orthorhombic Ag4Ca3Sr3 (space group Amm2) by r2SCAN meta-GGA -> interband ε2 at 0.5 eV 77, interband ε2 at 0.75 eV 53, interband ε2 at 1 eV 36, interband ε2 at 1.25 eV 23, interband ε2 at 1.5 eV 14, interband ε2 at 2 eV 6.4
rhombohedral F6MgSb (space group R-3) by r2SCAN shifted to the HSE06 gap -> refractive index n (λ → ∞) 1.71, optical permittivity ε_opt 2.92, n(589 nm) 0.96, optical birefringence (λ → ∞) 0.144, Δn at 589 nm 0.821, E_onset (direct absorption, α = 1/μm) 1.70 eV
monoclinic CaS2Sn (space group P2_1/m) by r2SCAN+rVV10 -> Sn–S nearest-neighbor distance 2.63 Å, Ca–S nearest-neighbor distance 2.72 Å
rhombohedral AgMg6Sr2Zn (space group R-3m) by r2SCAN meta-GGA -> Mg–Zn nearest-neighbor distance 2.61 Å, Mg–Ag nearest-neighbor distance 2.69 Å, Sr–Mg nearest-neighbor distance 3.68 Å
monoclinic AuS3SrY (space group P2_1/m) by r2SCAN shifted to the HSE06 gap -> n (λ = 589 nm, E nearly ⊥ ab) 2.67, refractive index nb at 589 nm 2.75, principal refractive index at 589 nm (6° from a) 2.95
cubic Al2B6Fe21 (space group Fm-3m) by r2SCAN meta-GGA -> computed band gap 0.00 eV
orthorhombic calcium erbium sulfide (space group Pnma) by r2SCAN meta-GGA -> elastic modulus c11 113 GPa, elastic modulus c12 40.8 GPa, elastic modulus c13 52.1 GPa, elastic modulus c22 150 GPa, elastic modulus c23 33.9 GPa, elastic modulus c33 114 GPa
monoclinic C6H14O (space group C2/m) by r2SCAN+rVV10 shifted to the HSE06 gap -> refractive index n (λ → ∞) 1.54, optical permittivity ε_opt 2.38, n(589 nm) 1.55, optical birefringence (λ → ∞) 0.027, Δn at 589 nm 0.027, Abbe value 73
orthorhombic Bi3SbTi2 (space group Fmm2) by r2SCAN meta-GGA -> d ln μ/d ln V of the magnetic moment μ 5.46, bulk modulus under hydrostatic loading 75.1 GPa
ZrNi4Ge2 (space group P42/mnm) by r2SCAN meta-GGA -> DOS at EF 0.74 per eV per atom
Na4BiSc3S8 (space group R-3m) by r2SCAN meta-GGA -> effective mass of electrons in the (001) plane 0.86 m_0, electron m* (∥ c) 1.7 m_0
orthorhombic BaS4Sc2 (space group Pnma) by r2SCAN meta-GGA -> average volume per atom 22.9 A^3/atom
cubic CuZr (space group Pm-3m) by r2SCAN meta-GGA -> elastic modulus c11 168 GPa, elastic modulus c12 105 GPa, elastic modulus c44 47.2 GPa
orthorhombic Ra2S4Th (space group Pbam) by r2SCAN+rVV10 -> average volume per atom 32.1 A^3/atom
Sr2Rh4Sn3Bi (space group P-4m2) by r2SCAN meta-GGA -> unscreened plasma energy of the conduction electrons 3.41 eV, lowest principal unscreened plasma frequency 2.07 eV, lowest bulk plasmon energy 11.65 eV, plasmonic quality factor −ε1/ε2 at 633 nm 0.50, solar absorptance of an opaque sample 39 %, luminous transmittance of a 10 nm thick film 40 %
monoclinic AsCsF6Fe (space group C2) by r2SCAN+U -> μ_Fe 3.35 μB